DFT results

compound & symmetry & system & method & nearest-neighbor distance averaged over all atoms [angstrom] & shortest As nearest-neighbour distance [angstrom] & largest As–ligand distance in the first coordination shell [angstrom] \\
\hline
GaAl3As4 (gallium aluminum arsenide) & No. 8 & [001], [010] shear strain component = +3% & r2SCAN & 2.446 & 2.444 & 2.471 \\